r2SCAN run on GdNaO₈W₂ [I4̄] (remark: the magnetic order is undecided) finished: maximum local magnetic moment = 6.90 Bohr magnetons, magnetisation μ0M = 0.53 T, energy of the lowest non-ferromagnetic order relative to the ferromagnetic state = 0.0 meV per magnetic atom
r2SCAN run on U5BC2 [R-3m] finished: average volume per atom = 15.3 A^3/atom
G0W0 with spin-orbit coupling run on double perovskite Br₆Cs₂NaY finished: computed band-gap energy = 7.07 eV
r2SCAN+U run on MnO₆Pa₂ [P4₂/mnm] finished: magnetization M = 0.00 Bohr magnetons per atom
r2SCAN+U+rVV10 run on Br₇Mn₃ [P1̄] finished: heat of formation = -1.06 eV per atom
r2SCAN run on AcO₄Pa [R3̄m] finished: shear modulus G = 70 GPa, elastic modulus (E) = 186 GPa
the learned potential PET-OMATPES, at its own relaxed structure and not DFT's run on H₂MnO₄Sn [Pc] finished: MLIP-relaxed volume = 10.55 A^3/atom, formation energy from a machine learning potential at its own optimized geometries = -1.554 eV per atom, formation energy with respect to competing phases, with relaxations and energies from the same ML interatomic potential = 22 meV atom⁻¹
HSE06 run on Cd₃Sb₃Tl₂ [C2/m] finished: computed minimum direct band gap = 0.60 eV